Simulation summary

compound, space group, system, theory, remark, result
diamond cubic Si, Fd-3m, "In on Si's site next to interstitial F, charge 0, atom: F with 1 Si at 1.65 Å and 1 In at 2.16 Å, part of the defect", HSE06 ΔSCF on r²SCAN geometries, "such values missed their lab check, which had only other elements; one k-point can split like atoms by about 0.3 eV", F 1s binding energy minus that of interstitial fluorine in charge state +1 -1.74 eV
Rh5Ga2As, "Pbam, no. 55", "r²SCAN geometry, c < a < b setting", LAK, -, "ρ₀λ product along a (constant mean free path approximation) 18.9 ×10⁻¹⁶ Ω m²; (ρ₀λ)_b, constant mean free path 21.6 ×10⁻¹⁶ Ω m²; (ρ₀λ)_c, constant mean free path 14.5 ×10⁻¹⁶ Ω m²; resistivity × mean free path (constant MFP, based on direction-averaged conductivity) 17.8 ×10⁻¹⁶ Ω m²"
α-cristobalite SiO2(101) with 2.4 OSiMe3 and 2.4 OH per nm², -, "recoil ejection of CH3 from the surface, entire CH3 fragment knocked perpendicularly away from the surface, initially held by 1 C–Si bond with its C atom 1.00 Å lower than the highest atom, lateral cell area 1.63 nm², 0 K", r²SCAN molecular dynamics, not checked against measurements; the threshold for a recoil of one of its atoms alone could be quite different, min. recoil energy required for ejection 4.87 eV; threshold recoil energy / frozen-atom removal energy 1.14
the Cu adatom on Al/Cu-terminated C2/m CuAl(001), -, "ideal cut, lowest-energy termination, cell with β = 125°", DFT (r2SCAN), not checked against measurements, "Vineyard prefactor for hopping along [0-10] 2.5 THz; imaginary frequency at the top of the migration barrier along [0-10], given as a positive number 2.1 THz"
pristine am-InGaZnO4 surface, -, "surface Zn atom (bonded to 3 O, and to O of the adsorbate; 1.5 Å below the adsorbate-free surface's top heavy atom) beside intact adsorbed AlMe2(OiPr), surface coverage 0.86 nm⁻²", PBEsol ΔSCF on r²SCAN+rVV10 geometries, "its lab check passed, but had no case like this; one small patch, and a learned potential made the glass; its calibration, in a metal, may not carry over", Zn 2p3/2 XPS binding energy referred to the vacuum level of the surface before adsorption and calibrated to a single measured peak 1027.10 eV
hydroxylated alpha-Al2O3 (0001) carrying 15.3 × 10¹⁴ bridging OH/cm², -, "band of the bend of CH bonded to two C (mixed with the skeletal bend at CH bonded to two C and Hf; the 4th highest in wavenumber of 7 such; one mode per cell) at the reacting site after the step O-H* + Hf(MeCp)2Me(OMe) → O-Hf(MeCp)2(OMe)* + CH4, computational cell 1.4 nm² in area", rev-vdW-DF2, not checked against measurements; the product may have lower forms, absolute IR intensity A per cell (E-field perpendicular to the surface) 0.0 km/mol
"P21/c HfO2 with 3.12% of the cations replaced by Ca, charge-balanced by O vacancies at 1.56% site concentration", -, "ε_xx = ε_yy = +1% referred to the polar phase's (001) plane, this phase's own lowest-energy orientation, one SQS realization, Hf31CaO63", DFT-LDA, not checked against measurements, "one third of the trace of the static dielectric tensor at fixed strain 17.8; out-of-plane static dielectric constant (constant strain, long axis parallel to the film normal, twofold axis perpendicular to it) 14.7; mean optical dielectric constant 4.93; smallest principal static relative permittivity, strain-clamped 14.5; middle principal static relative permittivity at fixed strain 19.1; maximum principal static dielectric constant, strain-clamped 19.6"
aqueous cleavage of the Si-H bond of Si(SiH3)(NH2)(OH)-H (a cluster model of silicon with nitrogen) by HF, -, "with 3 extra explicit water molecules and 1 M etchant, via an associative route", LC-ωPBE-D3(BJ)/SMD//B3LYP-D4, "this method missed its lab check; probably overstates the barrier, as another protonated group would leave first", "ΔG‡(25 °C, largest rise from reactants or any earlier minimum, incl. off-path) 96.3 kJ/mol; log10 of the per-bond transition state theory rate in s⁻¹ at 25 °C in 1 M etchant -4.1"